Calculations on AgF5Sr (space group C2/c) with r2SCAN and HSE06 yield an ε_s of 7.
Calculations on N11Si6Sm3 (space group P4bm) with r²SCAN yield an ε_s of 13.